Computed values

As-for-Ga substitution near the interface of Al₂O₃ with As-terminated GaAs(001), interface 2 (lower, As-terminated GaAs (001) vs Al₂O₃), 8.1 Å into GaAs, site with 4 As bonds
functional: HSE06
remark: one site in one model; this method missed its lab check
(+2/+1) charge transition level above the VBM of GaAs: 0.34 eV
E_CBM(GaAs) − ε(+2/+1): 0.91 eV
(+2/+1) charge transition level above the VBM of amorphous Al₂O₃: 4.03 eV
EC − Et (+2/+1, a-Al₂O₃): 1.40 eV
(+1/0) charge transition level above the VBM of GaAs: 0.68 eV
E_CBM(GaAs) − ε(+1/0): 0.57 eV

near-interface H interstitial at HfO₂ on GaAs(110), 0.2 Å into the GaAs from interface 2, the lower (110) face of GaAs against HfO2, bonded to 1 O at charge +1, bonded to 2 Hf at charge -1
functional: r²SCAN
remark: one site in one model; one charge is only metastable; the same calculation in HSE06 missed its lab check
(+1/0) charge transition level above the VBM of GaAs: 1.11 eV